DFT results

At the ωB97X-D3(BJ) level, gaseous CF2ClBr (name: bromochlorodifluoromethane) shows a largest chlorine–carbon–fluorine bond angle of 110 deg and a F–C–F interatomic angle of 108 deg.